r2SCAN predicts that K3Ta2BiO9 (potassium tantalum bismuth oxide) (P-3m1) (under biaxial strain of +2.25% in the (0001) plane, other dimensions fixed) (remark: without LO-TO splitting) has a highest optical phonon frequency at Γ of 820 1/cm. PBEsol gives ordered KAl0.5Ga0.5S2 (C2) a static dielectric constant ε0 of 8. PBEsol gives Sc2SnSe (R-3m) a V/N of 22 Å³ per atom. B1WC gives lutetium oxide fluoride (Pnma) a computed minimum direct band gap of 6.771 eV. r2SCAN gives LaYV2O8 (I-4m2) a shear modulus (VRH average) of 42.29 GPa, an aggregate Young's modulus Y (VRH) of 114.1 GPa, a maximum zone-centre vibrational frequency of the computational cell of 908.0 1/cm, an enthalpy of mixing ΔH_mix from the I41/amd end members LaVO4 and YVO4 of 17.04 meV atom⁻¹, a Hill-averaged Poisson ratio of 0.349 and an aggregate compressional wave velocity VP of 6.413 km s⁻¹. PET-OMat-S+D3(BJ) (machine-learned potential) gives ThK2I5Br (Cm) (remark: doubtful: the cell and its end members may not have kept one structure) an enthalpy of mixing ΔH_mix from the P-31m end members K2ThI6 and K2ThBr6 of 0.544 meV atom⁻¹. PBEsol gives BaCaZnSb2 (barium calcium zinc antimonide) (Cmc21) (remark: doubtful: the gap is so narrow that the bands may be crossed or inverted) a computed band gap of 0.0 eV. HSE06 predicts that PbHfSe3 (lead hafnium selenide) (P-1) has a formation energy from the elements of -1.0 eV/atom. PBEsol gives ordered HgS0.25Se0.25Te0.5 (P3m1) a shear modulus (VRH average) of 13.27 GPa, an aggregate Young's modulus Y (VRH) of 36.33 GPa, a single-crystal elastic constant C11 of 64.22 GPa, a single-crystal elastic constant C12 of 40.01 GPa, a single-crystal elastic constant C13 of 32.87 GPa and a single-crystal elastic constant C33 of 77.19 GPa. DD-PBE0 predicts that ordered Ga0.75Al0.25N (Amm2) (-1.5% axial strain in the [001] direction) has a computed band gap of 3.7 eV. In the lab, Ga0.75Al0.25N (alloy) shows an optical gap of 4.2 eV (film, nanostructure, 10 K, approximate absorption edge, waveguide layer in GaN quantum dot heterostructure, photoluminescence excitation). PET-OMAD-S (machine-learned potential) gives Al2ScPd3 intermetallic (P4/mmm) a frequency of the lowest Γ-point optical mode (negative values denote imaginary frequencies) of 78.35 1/cm. HSE06 gives TiLi2RbCsSe4 (P2) an average of the 4 shortest interatomic distances from the Ti site of 2.378 Å.